MnCu5Ge2 (Amm2); SevenNet-0 (machine-learned potential) (remark: not the ground state); isotropic aggregate V_S: 1.172 km/s; elastic-constant Debye temperature T_D: 169.5 K
ordered Ti2PdSi1.5Ge0.5 (Amm2); PET-OMAD-S (machine-learned potential); isotropic aggregate V_S: 3.687 km/s; elastic-constant Debye temperature T_D: 497.8 K
ordered Cd0.25Mg0.625Zn0.125Te (Amm2); PET-OMat-S (machine-learned potential); isotropic aggregate V_S: 1.717 km/s; elastic-constant Debye temperature T_D: 176.6 K
Sc2Pb3Ge (Pm); GGA-PBEsol; isotropic aggregate V_S: 1.859 km/s; elastic-constant Debye temperature T_D: 216.1 K
CsAlSe2 (C2/c); GGA-PBEsol; isotropic aggregate V_S: 1.370 km/s; elastic-constant Debye temperature T_D: 141.5 K
Co2In3 (P-3m1); GGA-PBEsol; isotropic aggregate V_S: 2.482 km/s; elastic-constant Debye temperature T_D: 320.1 K
LiAgCu4Ga2S8 (Amm2); PET-OMat-S (machine-learned potential); isotropic aggregate V_S: 1.934 km/s; elastic-constant Debye temperature T_D: 242.6 K
Fe2AsPSe2 (P21); MACE-MPA-0 (machine-learned potential); isotropic aggregate V_S: 3.825 km/s; elastic-constant Debye temperature T_D: 509.1 K
Ba6Zn6Ge3Sn2Si (P-62m); PET-MAD-S 1.6 (machine-learned potential); isotropic aggregate V_S: 2.353 km/s; elastic-constant Debye temperature T_D: 253.3 K
ordered HMg0.5Hg0.5OF (Pm); GGA-PBEsol; isotropic aggregate V_S: 1.726 km/s; elastic-constant Debye temperature T_D: 265.8 K
ordered CaAl1.5Ga2.5 (C222); PET-MAD-S 1.6 (machine-learned potential); isotropic aggregate V_S: 2.125 km/s; elastic-constant Debye temperature T_D: 263.4 K
ZrNb2CrC4 (R3m); GGA-PBEsol; isotropic aggregate V_S: 5.025 km/s; elastic-constant Debye temperature T_D: 751.2 K
Cu2In2SeS3 (C2); GGA-PBEsol; isotropic aggregate V_S: 2.237 km/s; elastic-constant Debye temperature T_D: 268.9 K
V3BC (Cmcm); MACE-MPA-0 (machine-learned potential); isotropic aggregate V_S: 4.336 km/s; elastic-constant Debye temperature T_D: 668.7 K
Fe3AlInSi3 (P-1); SevenNet-0 (machine-learned potential); isotropic aggregate V_S: 2.624 km/s; elastic-constant Debye temperature T_D: 374.1 K
Cd4ZnHgTe6 (P1); PET-OMAD-S (machine-learned potential); isotropic aggregate V_S: 1.538 km/s; elastic-constant Debye temperature T_D: 160.0 K